First-principles data

crystal & symmetry & case & method & result \\
\hline
CsInH2 & Cmcm & no spin & r2SCAN meta-GGA & density 3.90 g/cm³; E$_{coh}$ per atom 2.20 eV per atom \\
Sc$_2$Zr$_2$O$_7$ (scandium zirconium oxide) & No. 35 & - & r2SCAN meta-GGA & mean atomic volume 12.2 Å³ per atom \\
NiCl2 & Pnnm & - & r2SCAN+U & largest altermagnetic band splitting 0.53 eV; average altermagnetic (AM) splitting of opposite-spin bands 0.050 eV; energy gain of the most stable altermagnetic configuration over the lowest non-altermagnetic one 16.2 meV per magnetic atom \\
chalcopyrite MgSiP$_2$ & - & - & DD-r2SCANH & DD-r²SCANH E$_g$(min. direct) − E$_g$(fundamental) 0.00 eV \\